Simulation summary

| formula | symmetry | system | functional | result |
|---|---|---|---|---|
| Bi2O7Ti2 | P2_1, no. 4 | temperature: 300 | PET-MAD, anharmonic (SCPH), on a structure that the potential relaxed and DFT didn't | static ω_min in the supercell (SCPH, ML potential, T = 300 K) 32 cm^-1; SCPH static frequency of the lowest cell-doubling phonon at 300 K with an MLIP 33 cm^-1; lowest static optical phonon frequency at Γ, if that mode is polar (SCPH, ML potential, 300 K) 32 cm^-1; SCPH anharmonicity parameter σ at T = 300 K with quantum nuclear motion, using a machine-learning interatomic potential 0.29; vibrational free energy F_vib at T = 300 K (SCPH, ML potential) 25.6 meV per atom; onset temperature of phonon stability (SCPH, ML potential) 0.0 K |
| AuS2Sb | P2_1/c, no. 14 | - | HSE06 | lattice thermal conductivity along the a axis at 300 K from the Boltzmann transport equation with HSE06 0.59 W m-1 K-1; lattice contribution to the thermal conductivity along b at 300 K (Boltzmann transport, HSE06 hybrid functional) 0.52 W m-1 K-1; HSE06 lattice thermal conductivity κ_lat in the c direction at 300 K from the phonon Boltzmann equation 0.90 W m-1 K-1; mean free path above which phonons carry half of the heat at 300 K (Boltzmann transport, HSE06) 8.2 nm; average isotopically pure lattice thermal conductivity at 300 K (BTE, HSE06) 0.71 W m-1 K-1; relative weight of the four-phonon channel in the scattering of phonons that carry heat, from HSE06-based Boltzmann transport at 300 K 19.0 % |